Calculated properties

At the SevenNet-l3i5 (machine-learned potential) level, ordered Ba₁.₅Sr₀.₅Au₂Sn in C2, no. 5 shows a shear sound speed (polycrystalline) of 1.161 km s⁻¹ and a Debye temperature from elastic wave velocities of 123.5 K.